DFT (r2SCAN) run on Pca2₁ Hf0.5Zr0.5O2 with 6.25% Ge on the cation sites, ε = -3% (biaxial), (001) film, Hf15Zr15Ge2O64 SQS supercell, uniform P reversal, oxygen moving across the cation planes via a Pbcm structure (remark: the same calculation in r2SCAN+rVV10 missed its lab check; real films switch at far lower fields) finished: intrinsic switching field from the maximum slope of the energy path, forward = 17.6 MV/cm, intrinsic coercive field from the maximum slope of the switching path, backward = 13.9 MV/cm
rev-vdW-DF2//r2SCAN+rVV10 run on bare W(110), reaction Mo(PhEt)2 → C16H19Mo* + H* (by C-H scission; Mo(PhEt)2 = bis(ethylbenzene)molybdenum) at a full inhibitor layer of trimethoxy(propyl)silane (bound by Si(nPr)(OMe)3 → SiC5H13O2* + CH2O* + ½ H2; 2.0 per nm²), 1.48 nm² cell (remark: not checked against measurements; the inhibitors move aside, over an unknown barrier) finished: apparent activation energy relative to the separated reactants = 1.67 eV, activation energy from the adsorbed state = 2.44 eV, transition-state energy difference between the inhibited and uninhibited surfaces (inhibited − uninhibited, each at its best site) = 4.92 eV, adsorbed-product state energy with respect to the isolated reactants = 1.07 eV
r2SCAN+rVV10//rev-vdW-DF2 run on the reaction SiHI3* → SiHI2* + I* on Si-terminated NbSi2(10-12) (remark: the same calculation in rev-vdW-DF2 missed its lab check; the barrier may be too low, as DFT didn't follow the whole path) finished: transition-state level on the energy profile, with the gas-phase reactant as zero = -1.65 eV
B2GP-PLYP-D3(BJ)//ωB97X-D3(BJ) run on gas-phase dissociation BH(NEt2) → B(NEt2) + H (remark: not checked against measurements) finished: bond strength (BDE, 0 K) = 3.00 eV
ωB97X-D3(BJ) run on gaseous ZrCpCl3⁺, doublet, cation of: trichloro(cyclopentadienyl)zirconium finished: smallest Cl–Zr–Cp(centroid) angle = 103 deg, maximum Cl–Zr–Cp_cent angle = 113 deg
r2SCAN+rVV10 run on amorphous InGaZnO4 with 6.9 OH per nm², surface O atom (bonded to Ga, and to In of the adsorbate; accepting an H bond from O; 0.5 Å below the adsorbate-free surface's top heavy atom) beside the adsorbed product of the step O-In(NMe2)2* + H2O → O-In(NMe2)(OH)* + HNMe2 (earlier: In(NMe2)3 monomer binds at O-H and loses NMe2 as HNMe2), coverage 0.86 per nm² (remark: one small patch, and a learned potential made the glass; the surface is metastable, as it has a lower form; the product may have lower forms) finished: O–Ga bond length = 1.82 angstrom, length of the O-In bond to the adsorbed species = 2.02 angstrom, r(H···A) as hydrogen-bond acceptor from O–H = 2.17 angstrom
hybrid DFT (HSE06) run on monoclinic hafnium(IV) oxide, (Sr_Hf + H_i) complex, M_tot = 1 μ_B at q = 0, M_tot = 0 μ_B at q = -1 (remark: one charge is never the lowest (negative U); such values missed their lab check) finished: ħω_eff, charge state q = 0, along the 0/-1 configuration coordinate = 27 meV, relaxation energy in charge state -1, from the equilibrium geometry of charge state 0 = 1.64 eV, electron–phonon coupling strength (Huang–Rhys factor) in charge state -1, from the geometry of charge state 0 = 51, ħω_eff, charge state q = -1, along the 0/-1 configuration coordinate = 29 meV, photoluminescence linewidth at 0 K for recombination of a conduction-band electron with the defect in charge state 0 = 0.62 eV
DFT (PBEsol) run on wurtzite AlN co-doped with Zn (8.33% of cation sites) and Sn (8.33% of cation sites), 0 GPa, Al40Zn4Sn4N48 quasirandom supercell, single configuration (remark: not checked against measurements) finished: unit-cell parameter a = 3.156 angstrom, unit-cell edge c = 5.060 angstrom
ωB97M-V//ωB97X-D3(BJ) run on the gas-phase dissociative ionization e⁻ + SnMe2(OH) → SnMe2⁺ + OH + 2 e⁻ (remark: not checked against measurements) finished: thermochemical reaction threshold ΔE(0 K) = 10.47 eV
ωB97M-V/SMD//B3LYP-D4 run on the aqueous cleavage of the Ge-Si bond of Ge(OSiH3)2(SiH3)-SiH3 (a cluster model of SiGe under its native oxide) by F⁻, 3 further explicit waters, etchant at 1 mol/L, associative path (remark: this method missed its lab check; B3LYP-D4 and ωB97M-V disagree, so the saddle may be misplaced; ωB97M-V's barriers for Ge and SiGe are far above those from measured etch rates) finished: Δ‡G at 25 °C (greatest increase from the reactants or any preceding local minimum) = 130.3 kJ/mol, log10 of the reaction rate per bond in 1/s from the Eyring equation at 25 °C with 1 M etchant = -10.0, log_10 of the second-order transition-state theory rate constant per bond in M⁻¹ s⁻¹ (25 °C, dilute limit) = -10.0
HISS run on a Si dangling bond (backed by three Si) near the interface of La-doped HfO2/SiO2 on Si(001), 0.7 Å into the Si from interface 4, the lower (001) face of Si against SiO2 (remark: one site in one model; the same calculation in HSE06 failed its lab check) finished: trap energy ET − EV for the +1/0 transition, referenced to the Si valence band = 0.24 eV, trap energy ET − EV for the 0/-1 transition, referenced to the Si valence band = 1.38 eV
transition-state theory on optB88-vdW//r2SCAN+rVV10 run on bare Ru(0001), reaction [C6H13S]* + Ru(EtCp)2 → EtCp* + [C6H13S]Ru(EtCp) (Ru(EtCp)2 = bis(ethylcyclopentadienyl)ruthenium) at a full inhibitor layer of hexanethiol (bound by HexSH → C6H13S* + ½ H2; 5.7 per nm²), less one molecule per cell,, 1.57 nm² cell, gas at 10 Pa (remark: not checked against measurements; an inhibitor lifts off the surface, over an unknown barrier; from a constrained structure, not a true saddle; includes a rearrangement of the surface; the top may be a constrained point on the way into the layer; with estimated vibrations) finished: log10(k/s⁻¹) from the adsorbed state at 250 °C = -19.2
ωB97M-V run on gas-phase reaction Sc(acac)3 → Sc(acac)2(CH3) + CH3C(O)CHCO, acac: acetylacetonate (remark: a bond opens before this saddle, over an unknown barrier) finished: imaginary frequency of the transition state (magnitude) = 159 cm-1, breaking C–C bond length in the transition state = 2.635 angstrom, r(Sc···O) of the scissile bond in the transition structure = 2.149 angstrom, Sc-C separation at the saddle point for the nascent bond = 2.283 angstrom
HSE06-D3(BJ)//r2SCAN+rVV10 run on amorphous SiO2 with 4.1 OH per nm², reaction O-H* + MoO2Cl2 → O-MoO2Cl* + HCl at a full inhibitor layer of acetic acid (bound by AcOH + OH* → C2H3O2* + H2O; 3.4 per nm²), less one molecule per cell,, 1.45 nm² cell (remark: not checked against measurements; one patch of a glass that a learned potential made; the slab has a lower form) finished: adsorbed-product state energy with respect to the isolated reactants = -0.38 eV
rev-vdW-DF2 run on Mo(CH2CHCH2)(CH2CHCH) on the (110) surface of molybdenum (remark: some starts fell apart, so it may be short-lived) finished: q_Bader(ads) = -1.59 e, Δφ on adsorption at 1.12 nm² per adsorbate = -0.86 eV, highest harmonic vibrational frequency of the adsorbate = 3055 cm-1
r2SCAN+rVV10//rev-vdW-DF2 run on SiCl(ads) on Rh(211), 1.07 nm² of surface per periodic cell (remark: the surface itself rearranges; a forced packing, past saturation; the slab's lower magnetic state isn't used) finished: mean formation energy per adsorbate at 12.2 per nm², referenced to SiH4(g), HCl(g) and H2(g) = -2.40 eV
rev-vdW-DF2 run on the reaction Ta(N(CH3)2)5* + H* → Ta(N(CH3)2)4* + HN(CH3)2* on Si-terminated TaSi2(10-12) (remark: the saddle is only one stage's, and another may be higher; DFT didn't follow the whole path) finished: r(Ta···N) of the scissile bond in the transition structure = 2.17 angstrom, N-H separation at the saddle point for the nascent bond = 1.62 angstrom, rigid-slab imaginary frequency at the first-order saddle point, given as a positive number = 477 cm-1, net charge on the adsorbate at the saddle point (Bader partitioning) = -0.07 e, zero-point energy contribution to the forward activation barrier = 0.00 eV
r2SCAN+rVV10//rev-vdW-DF2 run on surface step AlH2(CH3CH(CH3)O)* → AlH(CH3CH(CH3)O)* + H* on the Al-terminated Al3Ti(110) surface (remark: the same calculation in rev-vdW-DF2 missed its lab check) finished: transition-state energy relative to the adsorbed reactant = 0.42 eV, transition-state level on the energy profile, with the gas-phase reactant as zero = -2.24 eV
r2SCAN+rVV10 run on PbSnO3 (perovskite), R3c phase, no external stress, a ≤ b ≤ c in pseudocubic notation (remark: not checked against measurements; the cell is polar, so this may be a frozen ferroelectric's response) finished: ionic polarization calculated from formal charges = 27.6 μC/cm2
DFT (PBEsol) run on the fcc Rh(111) / 4 atomic planes of fcc Ir(111) / fcc Rh(111) junction, listed from the bottom up, strained by up to 0.8%, close-packed rows parallel, the two leads aligned (remark: the same calculation in r2SCAN missed its lab check; an idealized interface; a lower structure may exist) finished: Dupré work of adhesion of the Ir/upper Rh interface = 5.16 J/m2
DD-PBE0 run on V_O in a-Ga-Zn-O (Ga:Zn = 2:1), EF at CBM, ½O2 as reference state, 168-atom structure no. 4 (remark: a learned potential made the glass; not checked against measurements) finished: ΔEf(min) + ΔEm(long-range) for charge state +2 = 6.20 eV
DFT (r2SCAN) run on In-Ga-Zn oxide (amorphous, 3:2:1 metal atomic ratio), In atom (neighbours O at 2.01, 2.06, 2.11 and 2.15 Å; nearest metal Ga at 3.27 Å; 3.5 Å from the defect) at interstitial H (charge +1; as a hydroxyl; nearest metals Ga at 2.4 Å, Ga at 2.7 Å, In at 2.8 Å, Ga at 3.1 Å and Ga at 3.4 Å) (remark: not checked against measurements; a learned potential made the glass; without the cell's charged background, about 0.2 eV higher per unit of positive charge; with the core hole its sign may differ) finished: ΔEB(In 1s, initial state) with respect to the pristine-film In average = 0.65 eV, In 1s binding energy shift in the initial-state approximation, relative to the same atom without the defect = 0.57 eV
ωB97M-V//ωB97X-D3(BJ) run on PN⁺ → N⁺ + P (gas phase), parent molecule: phosphorus mononitride (remark: not checked against measurements) finished: fragmentation energy at 0 K = 8.95 eV
DFT (PBEsol) run on clean (2 × 1) Si(001) surface, band of the Ge-H stretch of GeH bonded to three Si (one mode per cell) at the reacting site after the step AsH3(g) → AsH2* + H* (at neighbouring atoms of two dimers in one row (bare Si and bare Ge)), cell covering 2.4 square nanometres (remark: not checked against measurements; the product may have lower forms) finished: IR intensity per cell from the dynamic dipole normal to the surface = 8.8 km/mol